r²SCAN+rVV10 predicts that the added Co atom (originally bonded to 4 Cl) carrying 2 I (the surface has 2 Cl fewer) on CoCl2(10-14) with one added CoCl2 unit (cell area 1.49 nm²) has a Bader atomic charge of Co of 0.89 e, a total Bader charge on the ligands of -0.74 e, an outward displacement Δz of the cobalt atom of 0.30 Å, a shortest bond distance from the Co atom to the surface of 2.20 Å and a number of bonds anchoring the cobalt atom to the surface that remain of 2.